formula, system, theory, remark, result
"H/Ru(0001) (1 ML, fcc hollow)", "intact adsorbed NO, areal coverage of 0.99 per square nanometer", r2SCAN on r2SCAN+rVV10 geometries, a bond of the surface opens, work function with the adsorbate 5.25 eV
amorphous In-Ga-Zn oxide (In:Ga:Zn = 4:2:3), "O vacancy (charge +1; the missing O was bonded to 2 In and 1 Zn; nearest metals In at 2.0 Å, Zn at 2.1 Å, In at 2.2 Å, Ga at 3.5 Å and In at 3.5 Å)", HSE06, not checked against measurements; a learned potential made the glass; it may ionize in a larger cell, energy relative to the mean of the two neighbouring charge states (positive if this form is never stable) 0.70 eV
amorphous InGaZnO4, "Ga atom (bonded to 4 O; 3.24 Å from the defect) at an O vacancy (charge 0; the missing O was bonded to 3 In and 1 Zn; nearest metals Zn at 1.6 Å, In at 2.0 Å, In at 2.3 Å, In at 2.5 Å and Zn at 3.0 Å)", r2SCAN, not checked against measurements; a learned potential made the glass; with the core hole its sign may differ, initial-state Ga 1s binding-energy shift (relative to its element's mean in the defect-free film) 0.04 eV; initial-state Ga 1s binding-energy shift (relative to the same atom without the defect) 0.04 eV
gaseous [CuH]2, -, PBE0-D3(BJ), -, shortest Cu-H distance (centre to ligand) 1.509 Å; longest Cu-H distance (centre to ligand) 1.638 Å; intrinsic atomic orbital charge on the central Cu 0.32 e; Bader charge on the central Cu 0.25 e; distance between the two central atoms 2.345 Å